A missing Rb atom in YRbS2 in R-3m, no. 166 was studied in HSE06 (remark: further charges may be stable), where its (+/-) CTL above the VBM equals 0.52 eV and its (+/-) CTL below the CBM equals 2.75 eV.
Within r²SCAN+rVV10 with HSE06 band edges, Mg on Tm's site in TmOI in P4/nmm (remark: further charges may be stable; 4f levels left out) is found to have a (0/-) CTL above the VBM of 0.70 eV and a (0/-) CTL below the CBM of 3.57 eV.
Within HSE06, a missing Se atom in YSiSe3 in P2_1/c, no. 14 (4e Wyckoff site, (x, y, z) = (0.28, 0.69, 0.93)) (remark: further charges may be stable) is found to have a (2+/0) CTL above the VBM of 0.78 eV, a (2+/0) CTL below the CBM of 1.94 eV, a (0/2-) CTL above the VBM of 2.25 eV, a (0/2-) CTL below the CBM of 0.47 eV, a (2-/4-) CTL above the VBM of 2.50 eV and a (2-/4-) CTL below the CBM of 0.22 eV.
Within r²SCAN with HSE06 band edges, a C atom occupying an O lattice site in BeSeO3·H2O in P2_12_12_1, no. 19 (site 4a: 0.21 0.83 0.88) is found to have a (4+/3+) CTL above the VBM of 0.63 eV, a (4+/3+) CTL below the CBM of 5.95 eV, a (3+/2+) CTL above the VBM of 0.84 eV, a (3+/2+) CTL below the CBM of 5.74 eV, a (2+/+) CTL above the VBM of 1.75 eV and a (2+/+) CTL below the CBM of 4.83 eV.
Within r²SCAN+rVV10 with HSE06 band edges, S vacancy in Sb4Se3S3 in Pmc21 (site 2b at 0.5 0.45 0.27) (remark: further charges may be stable) is found to have a (2+/0) CTL above the VBM of 1.02 eV and a (2+/0) CTL below the CBM of 0.48 eV.
Within HSE06, a Co atom occupying a Mg lattice site in Mg2SeS in R-3m, no. 166 is found to have a (0/-) CTL above the VBM of 2.03 eV and a (0/-) CTL below the CBM of 0.87 eV.
Within r²SCAN with HSE06 band edges, a N atom occupying an O lattice site in Y4GeO8 in Pnma, no. 62 (Wyckoff position 4c at (0.4, 0.25, 0.31)) is found to have a (0/-) CTL above the VBM of 1.56 eV and a (0/-) CTL below the CBM of 3.44 eV.
Interstitial Cl in AlCuCl4 in P-42c, no. 112 was studied in DD-RSH-CAM (remark: further charges may be stable), where its (0/-) CTL above the VBM equals 4.41 eV and its (0/-) CTL below the CBM equals 2.96 eV.
A Mg atom occupying a W lattice site in tungstenite (WS2) in P6_3/mmc, no. 194 was studied in r²SCAN+rVV10 with HSE06 band edges (remark: further charges may be stable), where its (0/-) CTL above the VBM equals 0.32 eV, its (0/-) CTL below the CBM equals 1.26 eV, its (-/2-) CTL above the VBM equals 0.93 eV and its (-/2-) CTL below the CBM equals 0.64 eV.
Within r²SCAN+rVV10 with HSE06 band edges, a N atom occupying a Se lattice site in As2SeS2 in P2_1/c, no. 14 is found to have a (+/0) CTL above the VBM of 0.22 eV, a (+/0) CTL below the CBM of 1.58 eV, a (0/-) CTL above the VBM of 0.62 eV and a (0/-) CTL below the CBM of 1.18 eV.
A missing O atom in TeO3 in R-3c, no. 167 was studied in r²SCAN with HSE06 band edges, where its (2+/+) CTL above the VBM equals 1.97 eV, its (2+/+) CTL below the CBM equals 0.97 eV, its (+/0) CTL above the VBM equals 2.04 eV, its (+/0) CTL below the CBM equals 0.89 eV, its (0/-) CTL above the VBM equals 2.65 eV and its (0/-) CTL below the CBM equals 0.28 eV.
A F atom occupying a S lattice site in wurtzite-stannite ZnCu2GeS4 in Pmn2_1, no. 31 (site 2a: 0 0.34 0.87) was studied in r²SCAN with HSE06 band edges, where its (+/-) CTL above the VBM equals 0.85 eV and its (+/-) CTL below the CBM equals 0.92 eV.